1. Cp overlayer on the (111) face of molybdenum, 1.2 nm² surface supercell: RPBE//rev-vdW-DF2 (remark: not checked against measurements) average formation energy per adsorbate at a coverage of 0.8 nm⁻², relative to gas-phase CH4 and H2 5.16 eV, average formation energy per adsorbate at a coverage of 1.7 nm⁻², relative to gas-phase CH4 and H2 5.51 eV, average formation energy per adsorbate at a coverage of 2.5 nm⁻², relative to gas-phase CH4 and H2 5.69 eV, average formation energy per adsorbate at a coverage of 3.3 nm⁻², relative to gas-phase CH4 and H2 5.91 eV, average formation energy per adsorbate at a coverage of 4.2 nm⁻², relative to gas-phase CH4 and H2 6.38 eV
2. H/TaSi2(10-12) adlayer system with atomic H on the Si termination, 1.53 nm² surface supercell: r2SCAN+rVV10//rev-vdW-DF2 (remark: not checked against measurements; the surface itself rearranges; at best metastable in rev-vdW-DF2) integral formation energy per adsorbate at 23.6 nm⁻², referred to gaseous H2 -0.09 eV
3. ruthenium (10-11) surface with adsorbed BH, 0.93 nm² surface supercell: optB88-vdW//rev-vdW-DF2 (remark: lies above a mixture of thinner and denser layers in rev-vdW-DF2) average formation energy per adsorbate at a coverage of 19.4 nm⁻², relative to gas-phase BH3 and H2 -1.59 eV
4. an adlayer of dmap on Ni-terminated δ-Ni2Si(100) (axes b < a < c), 1.05 nm² cell, dmap: 1-dimethylamino-2-propoxide: RPBE//rev-vdW-DF2 (remark: not checked against measurements; a forced packing, past saturation) ΔEf per adsorbate at θ = 4.8 nm⁻² (ref. CH4(g), H2O(g), NH3(g), H2(g)) 7.03 eV
5. an adlayer of dmap on Ni/Si-terminated NiSi(111), 1.54 nm² cell, dmap: 1-dimethylamino-2-propoxide: rev-vdW-DF2 (remark: not checked against measurements; lies above a mixture of thinner and denser layers in rev-vdW-DF2) ΔEf per adsorbate at θ = 3.2 nm⁻² (ref. CH4(g), H2O(g), NH3(g), H2(g)) 3.01 eV
6. iridium (111) substrate carrying an adsorbed layer of atomic hydrogen, 1.03 nm² surface supercell: optB88-vdW//rev-vdW-DF2 integral formation energy per adsorbate at 15.5 nm⁻², referred to gaseous H2 -0.40 eV, integral formation energy per adsorbate at 17.4 nm⁻², referred to gaseous H2 -0.36 eV, integral formation energy per adsorbate at 21.3 nm⁻², referred to gaseous H2 -0.29 eV, integral formation energy per adsorbate at 23.3 nm⁻², referred to gaseous H2 -0.25 eV
7. CN adlayer on the Si-terminated MoSi2(112) surface (tetragonal phase), 1.24 nm² surface supercell: RPBE//rev-vdW-DF2 (remark: not checked against measurements; the surface itself rearranges; may be far too high, as forms that rebuild the surface were set aside) mean energy of formation per adspecies at a surface density of 11.3 nm⁻², relative to CH4(g), NH3(g) and H2(g) 3.40 eV
8. adlayer of CHC on the Si-terminated (011) surface of MnP-type RhSi (lattice parameters b < a < c), 1.58 nm² surface supercell: r2SCAN+rVV10//rev-vdW-DF2 (remark: not checked against measurements; the surface itself rearranges) average formation energy per adsorbate at a coverage of 6.3 nm⁻², relative to gas-phase CH4 and H2 4.08 eV, average formation energy per adsorbate at a coverage of 10.7 nm⁻², relative to gas-phase CH4 and H2 4.37 eV